Calculated properties

Compound, Symmetry, Case, Theory, Remark, Result
Cr2PdTe6, No. 162, "atomically thin sheet, 2-layer stack", DFT-LDA, -, calculated electronic band gap 0.0 eV
Hf2Cu3Ga, No. 69, "neutral missing hafnium atom (V_Hf) (next to 10 Cu, 2 Ga and 2 Hf), 36-atom simulation cell", GGA-PBEsol, -, electronic DOS in a window of about ±0.4 eV centered on the Fermi energy 0.618 states/eV per atom
Al5As2Sb3 (010), No. 8, 4.2 Å slab, GGA-PBEsol, -, ionization potential (IP) 5.3 eV
Sc2Ni, No. 227, "iron substituting for nickel (Fe_Ni), sublattice concentration 1/8", TM, doubtful: it includes the strain energy of another functional's geometry, energy of substitution 1.0 eV